Within r²SCAN+rVV10, NaPb2GaBr6 (R3) is found to have an atomic volume of 34 Å3/atom.
Sr-fresnoite (O8Si2Sr2Ti) was studied in r2SCAN, where its ρ_calc equals 3.81 g/cm3.